Simulation summary

Calculations on N2O adsorbed on Ru(0001) with a precoverage of 4.9 C2H5 nm⁻² (supercell area of 1.02 nm²) with rev-vdW-DF2 (remark: this method missed its lab check on clean surfaces; an adsorbed state may be short-lived; the layer has a lower arrangement that the search missed; the search may have missed a lower arrangement of the layer) yield an E_ads − E_ads(clean surface), positive if weaker of 0.00 eV.